Calculated properties

Calculations on one Ca atom on free-standing monolayer 1H-WSe2 with one W vacancy (where it lands from below) with r2SCAN+rVV10 (remark: this method missed its lab check) yield a height above the sheet's mid-plane of -3.22 Å.

With HSE06 on r2SCAN geometries, we obtain for an In atom (bonded to 6 O; 3.87 Å from the defect) at an O vacancy holding one H (charge +1; as H on metal; the missing O was bonded to 3 In; nearest metals In at 2.1 Å, In at 2.2 Å, In at 2.4 Å, In at 3.1 Å and In at 3.2 Å) in amorphous indium gallium zinc oxide with an atomic ratio of In:Ga:Zn = 4:2:3 (remark: such values missed their lab check, which had only other elements; a learned potential made the glass) a quadrupole coupling C_Q of ¹¹⁵In of -303 MHz.

Calculations on bis(ethylcyclopentadienyl)ruthenium adsorbed on a full inhibitor layer of ethanol (bound by EtOH + OH* → C2H5O* + H2O; 5.9 per nm²) on amorphous HfO2 with 6.7 OH per nm² (1.19 nm² cell) with transition-state theory on HSE06-D3(BJ)//r2SCAN+rVV10 (remark: not checked against measurements; one patch of a glass that a learned potential made; with estimated vibrations) yield a Arrhenius activation energy of molecular desorption (250 °C) of 0.75 eV, a log10 of the rate constant of molecular desorption in s⁻¹ (150 °C) of 9.3, a log10 of the rate constant of molecular desorption in s⁻¹ (250 °C) of 11.0 and a log10 of the rate constant of molecular desorption in s⁻¹ (350 °C) of 12.2.

With PBE0-D3(BJ)//ωB97X-D3(BJ), we obtain for the gas-phase dissociative ionization e⁻ + NC4H8 → C4H7N⁺ (SMILES C1=NCCC1) + H + 2 e⁻ (parent molecule: the neutral radical of the pyrrolidino ligand) (remark: not checked against measurements) a thermochemical threshold energy at 0 K of 10.36 eV.

With hybrid DFT (HSE06), we obtain for B incorporated on the C sublattice in 3C-CSi (F-43m) (charge state -1) an on-site force constant of B (in any direction) of 27.3 eV/Å².

With DFT-PBEsol, we obtain for layered hexagonal (held flat) GaN with Sc on 16.7% of the cation sites (stress-free, one quasi-random Ga40Sc8N48 cell) (remark: not checked against measurements) an energy relative to the wurtzite phase of 315.3 meV per formula unit.

Calculations on an O vacancy with added 2 H near the interface of amorphous HfO2 on amorphous In3GaZn2O8 (0.1 Å into the amorphous HfO2 from interface 1) with hybrid DFT (HSE06) (remark: one site in one model; one charge is only metastable; the passivant doesn't stay bonded at the defect; a nearby site is lower; a lower state of another sort isn't counted; this method missed its lab check) yield a transition level above valence band of amorphous In3GaZn2O8 (+4/+2) of 2.38 eV.

Calculations on the reaction H* + H* → H2(g) (recombinative desorption) at neighbouring atoms of two dimers in one row (Ge-H and Ge-H) on otherwise clean Si(001)-2×1, with its top two layers of Ge (2.36 nm² surface cell) with HSE06-D3(BJ)//r2SCAN+rVV10 (remark: not checked against measurements; the reference surface relaxed to a lower form) yield a reaction energy (to the separated products) of 0.90 eV, a reaction energy (to the adsorbed products, before desorption) of 0.78 eV and a desorption energy of the gaseous product of 0.11 eV.

Calculations on wz-AlN:Li,V with 4.17% Li and 4.17% V as percentages of all cation sites (no applied stress, one SQS realization with cell contents Al44Li2V2N48) with hybrid DFT (HSE06) (remark: this method missed its lab check) yield a calculated band gap (counting any defect levels) of 2.39 eV.

Calculations on dissociative electron ionisation of an isolated Re(O)H molecule giving neutral ReO, H⁺ and 2 outgoing electrons with CCSD(T)//ωB97X-D3(BJ) (remark: not checked against measurements; some of this molecule's thresholds have a large triples correction; a ground state's spin is unsure; lacks the spin-orbit correction) yield a thermochemical threshold energy at 0 K of 16.65 eV.

With DFT (r2SCAN), we obtain for Cr incorporated on the Zr sublattice in monoclinic O2Zr (net magnetization 2 μB (q = 0), 3 μB (q = -1)) (remark: the host also self-traps holes; such energies were too low in their lab check) a vertical emission energy if radiative (hole capture at charge -1) of 0.29 eV and a vertical photoionization energy (hole release from charge 0) of 2.32 eV.

Calculations on gaseous SiH3F (name: fluorosilane) with ωB97X-D3(BJ) yield a zero-point energy of 0.751 eV, a lowest harmonic wavenumber of 727 cm-1 and a highest harmonic wavenumber of 2280 cm-1.

Calculations on interstitial Cu in wurtzite GaN (P63mc) with DD-RSH-CAM (remark: not converged with the cell's size; a lower state may be missing; this method missed its lab check on levels) yield a zero phonon line (electron capture at charge +2) of 3.02 eV, a relaxation energy (electron capture at charge +2) of 0.75 eV, a mean phonon energy (electron capture at charge +2) of 69 meV, a lower bound on the Huang Rhys factor (electron capture at charge +2) of 11.0, a classical barrier to nonradiative capture (electron capture at charge +2) of 1.70 eV and an emission peak if radiative (electron capture at charge +2) of 2.27 eV.

With ωB97M-V//ωB97X-D3(BJ), we obtain for the gas-phase ion-pair formation e⁻ + Hf(OMe) → Hf⁺ + OCH3⁻ + e⁻ (remark: not checked against measurements; spin-contaminated; an atom's spin-orbit lowering may be too small) a thermochemical threshold energy at 0 K of 10.14 eV.

With DFT (r2SCAN), we obtain for an In atom (bonded to 6 O; 3.91 Å from the defect) at an O vacancy (charge 0; the missing O was bonded to 2 In and 1 Zn; nearest metals In at 1.7 Å, In at 1.9 Å, Zn at 2.1 Å, In at 3.4 Å and In at 3.5 Å) in amorphous indium gallium zinc oxide with an atomic ratio of In:Ga:Zn = 10:1:1 (remark: such values missed their lab check, which had only other elements; a learned potential made the glass; it may ionize in a larger cell) a quadrupole coupling C_Q of ¹¹⁵In of 242 MHz and a field-gradient asymmetry η of 0.53.

Calculations on an interstitial O2 molecule in amorphous In-Zn oxide (In:Zn = 1:2) with HSE06 (relaxed in HSE06) (remark: a learned potential made the glass; not checked against measurements, and a related check on crystals missed) yield a standard deviation over sites beside voids of the effective correlation energy U of 0.44 eV.

With PBEsol on rescaled r2SCAN geometries, we obtain for a free-standing (110) nanofilm (thickness 2.92 nm) of W (Im-3m) (13-atomic-layer-thick film) a density of states at the Fermi level of 0.546 states/(eV atom).

Calculations on the gas-phase reaction Ru(C2H5)Cp(CO)2 + cyclo[OSiH2OSiH2OSiH2] → Ru(OSiH2OSiH2OSiH2CH2CH3)Cp(CO)2 (second reactant: a molecular model of a siloxane ring of three Si; surface modeled: silica) with r2SCAN-D4//ωB97X-D3(BJ) (remark: not checked against measurements; part of the path wasn't followed, so the barrier may be higher) yield an activation enthalpy at 298 K (from separated reactants, singlet path) of 242.6 kJ/mol.

Calculations on the reaction C5H9O2* + H* → tBuCOOH at a full inhibitor layer of pivalic acid (bound by tBuCOOH + NH2* → C5H9O2* + NH3; 3.4 per nm²) on amorphous Si3N4 with 4.3×10¹⁴ cm⁻² NH2 and 4.3×10¹⁴ cm⁻² NH (1.16 nm² supercell) with transition-state theory on optB88-vdW//r2SCAN+rVV10 (remark: r2SCAN+rVV10 missed its lab check on layers' densities and losses; its edge-sharing tetrahedra may be unusually reactive; one patch of a glass that a learned potential made; the slab has a lower form) yield a Arrhenius activation energy of desorption of the gaseous product (250 °C) of 2.21 eV and a log10 of the rate constant of desorption of the gaseous product in s⁻¹ (250 °C) of -1.8.

Calculations on R-type 2L-WSe2 in a sliding-induced stacking transition from AbA BcB to AbA CaC (ε_biaxial = +1%, registry given bottom first, anions in caps) with rev-vdW-DF2 (remark: not checked against measurements; sensitive to the choice of valence shells) yield an energy of a shear domain wall (Frenkel-Kontorova model) of 0.934 eV/nm, an energy of a tensile domain wall (Frenkel-Kontorova model) of 1.463 eV/nm and a width of a tensile domain wall (Frenkel-Kontorova model) of 6.12 nm.

Calculations on O_i in an m-HfO2(001) stack with TiN(111) electrodes on both sides (separation of 0.9 Å from the electrode's top atomic plane facing interface 1, areal concentration 6.3×10¹³ cm⁻²) with DFT (r2SCAN) (remark: one site in one model) yield a number of Bader electrons that the electrode gains from the defect of -0.80, a length of the O atom's shortest bond, to Hf of 1.97 Å and a Bader charge of the O atom of -1.35 e.

Calculations on the etch step (*O)3SiF + PF3(g) → (*O)2SiF2 + *OPF2 (PF3 breaking the Si-O back bond) on α-cristobalite SiO2(101) with 4.9 single silanols per nm² (1.63 nm² cell) with HSE06-D3(BJ)//r2SCAN+rVV10 with a ωB97M-V cluster correction (remark: r2SCAN+rVV10 missed its lab check on barriers) yield an activation barrier (from the adsorbed state) of 2.13 eV, a transition-state energy (relative to the separated reactants) of 1.83 eV, a reverse barrier of 1.31 eV and an overall barrier (largest rise from any state to a later one) of 2.13 eV.

With hybrid DFT (HSE06), we obtain for a near-interface O vacancy with incorporated NH in model 2 of the a-SiO2/a-InGaZnO4 stack (6.6 Å from interface 1 on the amorphous InGaZnO4 side) (remark: one site in one model; the passivant doesn't stay bonded at the defect; not checked against measurements) a binding energy (positive if bound) relative to a free NH radical (charge +1 before and after) of 4.54 eV, a binding energy (positive if bound) relative to a free NH radical (charge 0 before and after) of 5.71 eV and a binding energy (positive if bound) relative to a free NH radical (Fermi level at the CBM of amorphous InGaZnO4) of 5.71 eV.

Calculations on H2O adsorbed on Al/Rh-terminated RhAl(110) with rev-vdW-DF2 (remark: this method missed its lab check on binding energies) yield a harmonic free energy of adsorption at 10 Pa (200 °C) of 0.54 eV, a harmonic free energy of adsorption at 10 Pa (300 °C) of 0.75 eV and a harmonic free energy of adsorption at 10 Pa (400 °C) of 0.96 eV.